DFT results

PBEsol, with independent particles run on hexagonal Li2BaPb3 (P6/mmm, #191), gap: HSE06, wavelength: 248, period: 100, width: 30, height: 150 finished: refractive index n of the film at 248 nm = 0.97, thin-film extinction coefficient (k) at λ = 248 nm = 2.32
DFT (r2SCAN) run on tetragonal Sc2RhIn (P4/mmm, #123) finished: V/N = 19.6 Å³/atom
Meep, on r2SCAN+rVV10 with the gap of HSE06 run on tetragonal Ag2CdGeTe4 (I-4, #82) finished: efficiency η of a metalens zone (λ = 633 nm) = 11.1 %
DFT (r2SCAN) run on tetragonal NiZr2N2 (I4/mmm, #139) finished: incompressibility = 240 GPa
DFT (r2SCAN) run on (011) orthorhombic Ba3Ag3In surface (Cmcm, #63) finished: work function Φ = 2.36 eV
DFT (r2SCAN) run on CuMgInTe3 (C2221), (011) surface finished: surface energy γ = 0.35 J/m2
DFT (r2SCAN) run on monoclinic CaLaMnNbO6 (P2_1, #4) finished: incompressibility = 148 GPa
DFT (r2SCAN) run on (110) orthorhombic Ba2Al3Si surface (Pmm2, #25) finished: work function Φ = 3.00 eV
DFT (r2SCAN) run on tetragonal YRu2Si2 (I4/mmm, #139) finished: total magnetic moment per atom = 0.00 μB per atom
r2SCAN+rVV10 run on monoclinic SbS2 (P2_1, #4) finished: mass density = 4.28 g cm⁻³, signed distance to the hull of all other phases (positive above) = 21 meV/atom, cohesive energy (E_coh) = 3.23 eV atom⁻¹
DFT (r2SCAN) run on Fe13Sn2 (P-1), (023) surface finished: work function Φ = 4.58 eV
hybrid DFT (HSE06) run on trigonal PtSeS (P3m1, #156) finished: calculated bandgap = 0.68 eV
r2SCAN, for the best-conducting or the mean polarisation run on hexagonal Pu2ZnGa3 (P6/mmm, #191) (remark: above a zero of ε1 at 1.18 eV that is too damped to count) finished: first plasmon energy Ep (best-conducting or mean polarisation) = 13.87 eV
DFT (r2SCAN) run on cubic MgIn5S8 (F-43m, #216) finished: majority-minus-minority spin polarisation of the current = 0.00 %, smallest unscreened plasma frequency for any polarisation direction = 2.81 eV, maximum plasma frequency over all directions = 2.81 eV, ρ0λ = 37.5 10⁻¹⁶ Ω m², product of bulk resistivity and mean free path along the most favourable axis = 37.5 10⁻¹⁶ Ω m², ρ0λ along the worst transport axis = 37.5 10⁻¹⁶ Ω m²
r2SCAN, Reuss's bound at 300 K run on orthorhombic Cu13Al3 (Amm2, #38) finished: BR (300 K, r2SCAN) = 141.9 GPa
GW (G0W0 from r2SCAN) run on LT-TiPtGe, start: r²SCAN finished: calculated bandgap = 1.22 eV
DFT (r2SCAN) run on monoclinic Li5MoO5 (C2/m, #12) finished: mass density = 3.39 g cm⁻³, signed distance to the hull of all other phases (positive above) = 23 meV/atom, cohesive energy (E_coh) = 4.69 eV atom⁻¹, density of states at the Fermi energy = 0.08 per eV per atom
G0W0 from PBEsol run on orthorhombic MnNi5 (Cmmm, #65) finished: excited-electron lifetime at 2 eV from one-shot GW on top of PBEsol = 3.9 fs, inelastic mean free path λ for electrons at 2 eV from one-shot GW with a PBEsol starting point = 1.7 nm, inelastic mean free path λ for electrons at 5 eV from one-shot GW with a PBEsol starting point = 1.5 nm, G0W0/PBEsol hot-hole lifetime at 2 eV = 1.7 fs, hole inelastic mean free path at 2 eV (G0W0 on top of PBEsol) = 0.3 nm, ratio of majority-spin to minority-spin electron inelastic mean free paths at 2 eV (G0W0 on PBEsol) = 13.0
DD-r2SCANH with spin-orbit coupling run on tetragonal CuZn2GaTe4 (I-42m, #121) finished: energy by which the lowest direct gap exceeds the band gap with the DD-r2SCANH functional = 0.03 eV
r2SCAN+rVV10 run on orthorhombic KCeAuS3 (Cmcm, #63) finished: formation enthalpy = -1.46 eV atom⁻¹
DFT (r2SCAN) run on (130) orthorhombic Sc3ReO surface (Cmcm, #63) finished: work function Φ = 3.36 eV
DFT (r2SCAN) run on VZnAl2 (P4/mmm) finished: formation enthalpy = -0.22 eV atom⁻¹
DFT (r2SCAN) run on hexagonal CaCu5 (P6/mmm, #191) finished: formation enthalpy = -0.12 eV atom⁻¹
DFT (r2SCAN) run on (401) monoclinic Ba11Cd8Bi14 surface (C2/m, #12) finished: surface energy γ = 0.47 J/m2
r2SCAN+U run on monoclinic Co3(C2O4)(SeO3)2 (C2/m, #12) finished: mass density = 4.12 g cm⁻³, signed distance to the hull of all other phases (positive above) = 102 meV/atom
DFT (r2SCAN) run on triclinic LiYMo2O8 (P-1, #2) finished: total magnetic moment per atom = 0.00 μB per atom
r2SCAN+rVV10 run on Cd4ZnTe5 (I-4) finished: modulus of elasticity in shear = 15 GPa, elastic modulus = 41 GPa
DFT (r2SCAN) run on (101) tetragonal Nb3Al2 surface (P4/mbm, #127) finished: surface energy γ = 2.54 J/m2
Boltzmann equation in r2SCAN+rVV10 run on CaIr2P2 (P3221) finished: relative coherence contribution to the lattice thermal conductivity at 300 K (BTE, r2SCAN) = 2.78 %, κph anisotropy ratio (max/min, 300 K, r2SCAN-BTE) = 1.65, smallest principal value of the lattice thermal conductivity tensor at 300 K from the Boltzmann transport equation with r²SCAN = 4.10 W m-1 K-1, mean relative spectral width of the phonon modes at 300 K from Boltzmann transport theory at the r²SCAN level = 0.97 %, average lattice thermal conductivity at 300 K from the Boltzmann transport equation with r2SCAN = 4.99 W m-1 K-1
DFT (r2SCAN) run on cubic ScHf3N4 (Pm-3m, #221) finished: modulus of elasticity in shear = 184 GPa, elastic modulus = 449 GPa
r2SCAN+rVV10, harmonic run on tetragonal TlBaAg2Te4 (I4mm, #107) finished: min. cell-doubling phonon freq. (r2SCAN, imaginary as negative) = 15 cm^-1, frequency of the top phonon branch at Γ at the r2SCAN level, ignoring LO-TO splitting = 126 cm^-1, r2SCAN-calculated lowest optical vibrational frequency at Γ (minus sign for imaginary modes) = 22 cm^-1, r2SCAN phonon frequency averaged over all modes = 77 cm^-1, zero-point vibrational energy (ZPVE) from the r2SCAN meta-GGA = 14.2 meV/atom, ratio of the frequencies just above and just below the lowest phonon gap in r2SCAN (1 for a gapless spectrum) = 1
DFT (r2SCAN) run on hexagonal Th7Rh3 (P6_3mc, #186) finished: mass density = 11.76 g cm⁻³, signed distance to the hull of all other phases (positive above) = -1 meV/atom, cohesive energy (E_coh) = 6.40 eV atom⁻¹, density of states at the Fermi energy = 1.04 per eV per atom; vs expt.: density = 11.5 g/cm³ (D10_2, pycnometry)